Simulation summary

1. methylated amorphous SiO2 as a model for SiOCH, with 2.8 Si–CH3 nm⁻² and 1.4 OH nm⁻², full inhibitor layer of phenol (bound by phenol → C6H5O* + H*, opening a bond of the surface), lateral cell area 1.45 nm², 3.4 molecules per square nanometre: ωB97M-V//r2SCAN+rVV10 (remark: r2SCAN+rVV10 missed its lab check on layers' densities and losses; one patch of a glass that a learned potential made; the layer with a gap isn't in its best packing; the slab may have a lower form; this layer may not form) reaction energy for re-adsorption of the most weakly bound molecule -2.01 eV